gaseous RuH(dmbd)I(CO)2, dmbd: 2,3-dimethylbutadiene by ωB97X-D3(BJ) (remark: a species has a lower, rearranged form) → μ 6.69 D